Relaxed structures from a DFT study of Mo((CH3)3CN)(N(CH3)2)2 adsorbed on Si-terminated Mo5Si3(110)

They can include metastable forms and reference structures, such as a clean host or a free molecule. Learned potentials proposed many of the starting structures, and made any amorphous part.

A slab (C8H21Mo51N3Si40), relaxed in rev-vdW-DF2 with the first 35 atoms held:
123
Lattice="14.0363 0 0 -6.6495 11.9353 0 0 0 27.5" pbc="T T F"
Si 1.071 0.597 6
Si 3.213 1.79 6
Si 5.356 2.984 6
Si 7.498 4.177 6
Si 9.64 5.371 6
Si -2.254 6.564 6
Si -0.111 7.758 6
Si 2.031 8.951 6
Si 4.173 10.145 6
Si 6.316 11.339 6
Mo 5.286 0.589 7.01
Mo 10.893 0.604 7.01
Mo 1.141 2.991 7.01
Mo 9.571 2.977 7.01
Mo -0.181 5.364 7.01
Mo 5.425 5.378 7.01
Mo -4.326 7.765 7.01
Mo 4.104 7.751 7.01
Mo -5.648 10.138 7.01
Mo -0.042 10.152 7.01
Si 8.089 0.597 7.129
Si -1.662 2.984 7.129
Si 2.622 5.371 7.129
Si 6.907 7.758 7.129
Si -2.845 10.145 7.129
Mo 2.634 0.311 8.058
Mo -0.491 0.882 8.058
Mo 6.918 2.699 8.058
Mo 3.793 3.269 8.058
Mo -2.833 5.086 8.058
Mo 8.078 5.656 8.058
Mo 1.451 7.473 8.058
Mo -1.674 8.043 8.058
Mo 5.736 9.86 8.058
Mo 2.611 10.43 8.058
Mo 7.048 0.014 9.423
Mo 9.151 1.186 9.422
Si 4.839 1.398 9.373
Si 1.586 2.185 9.379
Mo 11.324 2.4 9.428
Mo -0.61 3.575 9.422
Si 9.124 3.784 9.376
Si 5.88 4.583 9.374
Mo 1.564 4.791 9.421
Mo 3.669 5.968 9.423
Si -0.643 6.176 9.38
Si -3.879 6.969 9.394
Mo 5.849 7.174 9.399
Mo 7.972 8.355 9.44
Si 3.651 8.558 9.379
Si 0.406 9.345 9.383
Mo -1.777 10.744 9.4
Si -6.081 10.935 9.43
Si 4.707 11.734 9.388
Mo -3.897 9.555 9.482
Mo 2.627 0.293 10.743
Mo -0.489 0.893 10.738
Mo 6.928 2.679 10.734
Mo 3.782 3.321 10.703
Mo 11.183 5.074 10.722
Mo 8.085 5.681 10.736
Mo -1.709 8.046 10.741
Mo 2.604 10.466 10.72
Mo 1.443 7.452 10.755
Mo 5.802 9.846 10.751
Mo 5.327 0.643 11.717
Mo 10.903 0.611 11.742
Mo 1.12 3.035 11.724
Mo 9.569 2.953 11.725
Mo -0.191 5.376 11.727
Mo 5.409 5.388 11.72
Si 6.854 7.718 11.744
Mo 4.115 7.76 11.72
Mo -0.027 10.173 11.735
Si 8.092 0.599 11.84
Si -1.664 2.992 11.824
Si 2.607 5.387 11.839
Si -2.707 10.268 11.773
Mo 9.648 7.736 11.879
Mo -5.563 10.085 12.009
Si 3.208 1.857 12.7
Si 7.48 4.179 12.748
Si 2.062 8.99 12.703
Si 1.09 0.645 12.77
Si 5.334 3.018 12.769
Si 9.626 5.297 12.784
Si -2.266 6.529 12.767
Si 4.194 10.159 12.755
Si 6.328 11.343 12.776
Si -0.147 7.767 12.865
N -4.657 8.918 13.614
Mo -2.509 8.889 13.786
H 7.419 6.937 14.243
H 6.622 8.547 14.302
H -3.32 11.777 14.309
N -0.424 7.985 14.69
C 7.354 7.888 14.793
C 8.719 8.563 14.936
H 4.93 0.244 14.984
H -1.1 5.98 14.995
H 0.427 9.922 14.978
H 9.614 6.585 15.226
H 7.786 10.502 15.234
C -2.651 11.606 15.163
H 1.532 8.555 15.33
N -2.363 10.191 15.311
C 0.488 8.912 15.401
C -0.504 6.748 15.501
H 0.508 6.34 15.674
C 9.618 7.575 15.704
H 6.966 7.66 15.8
H -3.367 7.913 15.777
C 8.499 9.845 15.752
H -4.607 10.398 15.898
H 3.512 0.092 16.064
H -0.962 6.966 16.48
H 0.227 8.947 16.466
H 9.262 7.466 16.741
H 8.08 9.589 16.737
C -2.075 9.901 16.705
H -1.825 8.847 16.867
H -1.243 10.525 17.083
H -2.959 10.133 17.332

A slab (C8H21Mo51N3Si40), relaxed in rev-vdW-DF2 with the first 35 atoms held:
123
Lattice="14.0363 0 0 -6.6495 11.9353 0 0 0 27.5" pbc="T T F"
Si 1.071 0.597 6
Si 3.213 1.79 6
Si 5.356 2.984 6
Si 7.498 4.177 6
Si 9.64 5.371 6
Si -2.254 6.564 6
Si -0.111 7.758 6
Si 2.031 8.951 6
Si 4.173 10.145 6
Si 6.316 11.339 6
Mo 5.286 0.589 7.01
Mo 10.893 0.604 7.01
Mo 1.141 2.991 7.01
Mo 9.571 2.977 7.01
Mo -0.181 5.364 7.01
Mo 5.425 5.378 7.01
Mo -4.326 7.765 7.01
Mo 4.104 7.751 7.01
Mo -5.648 10.138 7.01
Mo -0.042 10.152 7.01
Si 8.089 0.597 7.129
Si -1.662 2.984 7.129
Si 2.622 5.371 7.129
Si 6.907 7.758 7.129
Si -2.845 10.145 7.129
Mo 2.634 0.311 8.058
Mo -0.491 0.882 8.058
Mo 6.918 2.699 8.058
Mo 3.793 3.269 8.058
Mo -2.833 5.086 8.058
Mo 8.078 5.656 8.058
Mo 1.451 7.473 8.058
Mo -1.674 8.043 8.058
Mo 5.736 9.86 8.058
Mo 2.611 10.43 8.058
Mo 7.038 0.01 9.412
Mo 9.151 1.18 9.422
Si 4.841 1.388 9.369
Si 1.587 2.187 9.369
Mo 11.322 2.404 9.432
Si 9.134 3.786 9.379
Si 5.872 4.575 9.369
Mo 1.564 4.784 9.44
Mo 3.68 5.961 9.441
Si -0.603 6.156 9.416
Si 10.151 6.953 9.376
Mo 7.954 8.344 9.432
Si 3.651 8.527 9.416
Si 0.413 9.338 9.365
Mo -3.903 9.553 9.422
Mo -1.791 10.726 9.412
Si 7.927 10.935 9.379
Si 4.701 11.736 9.378
Mo -0.609 3.577 9.457
Mo 5.846 7.176 9.456
Mo 2.639 0.264 10.7
Mo -0.505 0.905 10.734
Mo 6.956 2.669 10.699
Mo 3.796 3.266 10.733
Mo -2.769 5.085 10.743
Mo 8.066 5.68 10.731
Mo -1.689 8.054 10.684
Mo 5.702 9.803 10.745
Mo 2.608 10.448 10.686
Mo 1.443 7.48 10.764
Mo 5.284 0.592 11.719
Mo 10.896 0.63 11.728
Mo 1.163 2.918 11.726
Mo 9.589 2.985 11.728
Mo 5.473 5.317 11.726
Mo 9.684 7.774 11.727
Mo 8.372 10.13 11.73
Mo -0.089 10.236 11.687
Si 8.105 0.608 11.825
Si -1.642 2.996 11.846
Si 2.633 5.351 11.759
Si 6.888 7.747 11.845
Si -2.863 10.136 11.825
Mo -0.104 5.39 12.019
Mo 4.043 7.698 12.018
Si 3.237 1.723 12.739
Si 5.403 2.925 12.742
Si -2.288 6.631 12.73
Si 4.134 10.209 12.73
Si 1.088 0.559 12.761
Si 7.522 4.144 12.758
Si 9.655 5.369 12.751
Si -0.198 7.964 12.767
Si 1.902 9.127 12.761
Si 6.308 11.325 12.752
H 2.114 3.851 14.035
H 4.179 5.001 14.036
Mo 1.779 6.891 14
N 0.437 5.167 14.178
N 3.951 7.12 14.178
H 0.597 3.092 14.609
C 1.217 4.011 14.649
C 4.521 5.847 14.647
H 5.629 5.886 14.603
H -1.355 4.423 15.042
H -1.234 6.206 15.016
H 5.531 8.245 15.041
H 3.958 9.089 15.01
C -0.668 5.281 15.161
C 4.44 8.118 15.16
H 1.21 10.263 15.534
N 1.394 7.59 15.566
H 1.543 4.154 15.698
H 4.232 5.647 15.698
H -0.953 8.857 15.695
H -0.259 5.267 16.187
H 4.234 7.768 16.186
C 1.518 9.836 16.501
H 2.615 9.838 16.555
C 0.952 8.413 16.67
C -0.588 8.488 16.665
H -1.036 7.507 16.865
H 1.132 10.481 17.304
H -0.92 9.186 17.448
H 2.55 7.739 17.997
C 1.452 7.785 17.982
H 1.058 6.765 18.097
H 1.117 8.388 18.839

A slab (C8H21Mo51N3Si40), relaxed in rev-vdW-DF2 with the first 35 atoms held:
123
Lattice="14.0363 0 0 -6.6495 11.9353 0 0 0 27.5" pbc="T T F"
Si 1.071 0.597 6
Si 3.213 1.79 6
Si 5.356 2.984 6
Si 7.498 4.177 6
Si 9.64 5.371 6
Si -2.254 6.564 6
Si -0.111 7.758 6
Si 2.031 8.951 6
Si 4.173 10.145 6
Si 6.316 11.339 6
Mo 5.286 0.589 7.01
Mo 10.893 0.604 7.01
Mo 1.141 2.991 7.01
Mo 9.571 2.977 7.01
Mo -0.181 5.364 7.01
Mo 5.425 5.378 7.01
Mo -4.326 7.765 7.01
Mo 4.104 7.751 7.01
Mo -5.648 10.138 7.01
Mo -0.042 10.152 7.01
Si 8.089 0.597 7.129
Si -1.662 2.984 7.129
Si 2.622 5.371 7.129
Si 6.907 7.758 7.129
Si -2.845 10.145 7.129
Mo 2.634 0.311 8.058
Mo -0.491 0.882 8.058
Mo 6.918 2.699 8.058
Mo 3.793 3.269 8.058
Mo -2.833 5.086 8.058
Mo 8.078 5.656 8.058
Mo 1.451 7.473 8.058
Mo -1.674 8.043 8.058
Mo 5.736 9.86 8.058
Mo 2.611 10.43 8.058
Mo 7.036 0.011 9.421
Mo 9.141 1.182 9.423
Si 4.835 1.391 9.375
Si 1.588 2.19 9.379
Mo 11.317 2.392 9.425
Si 9.133 3.787 9.39
Si 5.873 4.574 9.377
Mo 3.677 5.955 9.424
Si -0.628 6.146 9.403
Si 10.157 6.954 9.369
Mo 5.85 7.169 9.425
Mo 7.955 8.339 9.419
Si 3.645 8.549 9.381
Si 0.411 9.345 9.376
Mo -3.9 9.556 9.419
Mo -1.785 10.724 9.423
Si 7.938 10.938 9.374
Si 4.694 11.735 9.375
Mo -0.608 3.569 9.466
Mo 1.562 4.785 9.452
Mo 2.659 0.277 10.707
Mo -0.486 0.899 10.741
Mo 6.939 2.671 10.715
Mo 3.765 3.278 10.742
Mo -2.81 5.107 10.745
Mo 8.06 5.682 10.735
Mo 1.437 7.438 10.735
Mo -1.685 8.066 10.706
Mo 5.74 9.822 10.713
Mo 2.604 10.46 10.733
Mo 5.305 0.579 11.72
Mo 10.867 0.588 11.727
Mo 9.585 2.965 11.749
Mo 5.404 5.371 11.724
Mo 4.104 7.75 11.733
Mo 9.685 7.784 11.704
Mo 8.386 10.111 11.718
Mo -0.035 10.187 11.719
Si 8.109 0.61 11.839
Mo 1.194 2.946 11.797
Si 12.338 2.944 11.813
Si 2.639 5.385 11.811
Si 6.898 7.747 11.839
Si -2.843 10.138 11.829
Mo -0.178 5.359 11.941
Si 7.465 4.142 12.702
Si -0.125 7.847 12.726
Si 2.041 8.952 12.748
Si 6.314 11.321 12.73
Si 1.12 0.516 12.755
Si 3.252 1.711 12.775
Si 5.354 2.968 12.756
Si 9.582 5.421 12.848
Si -2.302 6.693 12.773
Si 4.185 10.129 12.766
H 0.532 2.862 13.77
Mo -2.233 4.231 13.907
N -0.165 4.866 14.101
H 1.813 4.103 14.275
C 0.765 3.776 14.385
N 9.885 5.219 14.685
H 8.96 3.31 14.914
H -3.51 7.232 14.994
H 10.631 0.657 15.13
H 1.083 6.243 15.144
H -0.652 6.688 15.105
H 13.244 0.739 15.155
N 11.867 3.021 15.195
C 0.05 5.851 15.186
H 0.639 3.377 15.409
C 9.044 4.263 15.445
C 10.04 6.417 15.542
H 8.034 4.684 15.595
H 9.044 6.76 15.875
C 10.646 1.131 16.123
C 13.147 1.169 16.163
H -0.099 5.356 16.164
H 9.713 1.693 16.255
C 11.882 2.043 16.262
H 0.02 1.742 16.39
H 9.506 4.09 16.427
H -3.39 6.164 16.428
H 10.684 0.34 16.887
H 13.078 0.342 16.885
C 11.875 2.769 17.62
H -1.29 3.434 17.703
H 10.965 3.371 17.748
H 11.919 2.033 18.437

A slab (C8H21Mo51N3Si40), relaxed in rev-vdW-DF2 with the first 35 atoms held:
123
Lattice="14.0363 0 0 -6.6495 11.9353 0 0 0 27.5" pbc="T T F"
Si 1.071 0.597 6
Si 3.213 1.79 6
Si 5.356 2.984 6
Si 7.498 4.177 6
Si 9.64 5.371 6
Si -2.254 6.564 6
Si -0.111 7.758 6
Si 2.031 8.951 6
Si 4.173 10.145 6
Si 6.316 11.339 6
Mo 5.286 0.589 7.01
Mo 10.893 0.604 7.01
Mo 1.141 2.991 7.01
Mo 9.571 2.977 7.01
Mo -0.181 5.364 7.01
Mo 5.425 5.378 7.01
Mo -4.326 7.765 7.01
Mo 4.104 7.751 7.01
Mo -5.648 10.138 7.01
Mo -0.042 10.152 7.01
Si 8.089 0.597 7.129
Si -1.662 2.984 7.129
Si 2.622 5.371 7.129
Si 6.907 7.758 7.129
Si -2.845 10.145 7.129
Mo 2.634 0.311 8.058
Mo -0.491 0.882 8.058
Mo 6.918 2.699 8.058
Mo 3.793 3.269 8.058
Mo -2.833 5.086 8.058
Mo 8.078 5.656 8.058
Mo 1.451 7.473 8.058
Mo -1.674 8.043 8.058
Mo 5.736 9.86 8.058
Mo 2.611 10.43 8.058
Mo 7.038 0.01 9.412
Mo 9.151 1.18 9.422
Si 4.841 1.388 9.369
Si 1.588 2.187 9.369
Mo 11.322 2.403 9.432
Si 9.134 3.786 9.378
Si 5.872 4.575 9.369
Mo 1.563 4.783 9.44
Mo 3.68 5.961 9.441
Si -0.603 6.156 9.416
Si 10.151 6.953 9.376
Mo 7.954 8.344 9.432
Si 3.651 8.527 9.416
Si 0.413 9.338 9.365
Mo -3.903 9.553 9.422
Mo -1.791 10.725 9.412
Si 7.927 10.935 9.379
Si 4.701 11.736 9.378
Mo -0.609 3.577 9.457
Mo 5.846 7.176 9.456
Mo 2.639 0.264 10.7
Mo -0.505 0.905 10.734
Mo 6.956 2.669 10.699
Mo 3.797 3.266 10.733
Mo -2.768 5.084 10.743
Mo 8.066 5.68 10.731
Mo -1.689 8.054 10.684
Mo 5.702 9.803 10.745
Mo 2.608 10.448 10.686
Mo 1.444 7.481 10.764
Mo 5.284 0.591 11.719
Mo 10.896 0.629 11.727
Mo 1.164 2.917 11.725
Mo 9.59 2.984 11.728
Mo 5.473 5.317 11.727
Mo 9.684 7.773 11.727
Mo 8.372 10.13 11.73
Mo -0.088 10.235 11.688
Si 8.105 0.607 11.825
Si -1.642 2.996 11.846
Si 2.633 5.351 11.759
Si 6.888 7.747 11.845
Si -2.862 10.136 11.825
Mo -0.104 5.388 12.018
Mo 4.042 7.699 12.015
Si 3.237 1.722 12.738
Si 5.404 2.923 12.741
Si -2.288 6.631 12.729
Si 4.134 10.208 12.731
Si 1.088 0.558 12.761
Si 7.523 4.143 12.758
Si 9.655 5.368 12.751
Si -0.196 7.961 12.766
Si 1.901 9.129 12.767
Si 6.308 11.325 12.752
H 2.115 3.849 14.034
H 4.189 5.002 14.021
Mo 1.779 6.886 13.998
N 0.437 5.162 14.176
N 3.952 7.118 14.173
H 0.6 3.087 14.606
C 1.218 4.007 14.647
C 4.527 5.846 14.636
H 5.635 5.891 14.591
H -1.353 4.414 15.04
H -1.238 6.196 15.01
H 5.53 8.248 15.033
H 3.951 9.084 15.015
C -0.669 5.274 15.159
C 4.439 8.115 15.156
N 1.396 7.57 15.571
H -0.825 9.06 15.613
H 1.543 4.151 15.697
H 4.24 5.639 15.686
H 1.485 10.232 15.691
H -0.261 5.263 16.185
H 4.24 7.758 16.182
C -0.576 8.589 16.575
H -1.125 7.643 16.66
C 0.945 8.366 16.691
C 1.651 9.735 16.659
H 2.731 9.631 16.825
H -0.909 9.255 17.385
H 1.239 10.376 17.452
H 0.774 6.644 18.023
C 1.283 7.618 17.992
H 2.366 7.447 18.069
H 0.959 8.21 18.86
